According to HSE06 on r2SCAN geometries, a Ga atom (bonded to 4 O; 3.50 Å from the defect) at interstitial H (charge -1; as a hydroxyl; nearest metals Zn at 2.3 Å, Zn at 2.5 Å, Ga at 2.6 Å, Zn at 2.6 Å and Ga at 2.7 Å) in InGaZnO4 (amorphous) (remark: such values missed their lab check; a learned potential made the glass; metals trap two of the electrons, and in HSE06 such forms are almost never as stable as charge +1) has a C_Q (e²qQ/h) of ⁷¹Ga of -19.8 MHz.

According to r2SCAN+rVV10, the reaction O-H* + Ru(tmm)(CO)3 → O-Ru(CO)3(tmm·H)* (Ru(tmm)(CO)3 = tricarbonyl(trimethylenemethane)ruthenium) at a full inhibitor layer of CF3COOH (bound by CF3COOH + OH* → C2O2F3* + H2O; 3.4 per nm²) on amorphous SiO2 with 4.1 OH/nm² (surface cell area 1.45 nm²) (remark: not checked against measurements; one patch of a glass that a learned potential made; the slab has a lower form) has an E(adsorbed products) − E(separated reactants) of 0.87 eV.

According to optB88-vdW//rev-vdW-DF2, CHOH* on Ru(0001) at an EtCp precoverage of 1.3 nm⁻² (supercell area of 1.59 nm²) (remark: the same calculation in rev-vdW-DF2 missed its lab check on clean surfaces; an adsorbed state may be short-lived) has a formation energy referenced to gas-phase CH4, H2O and H2 of 1.28 eV.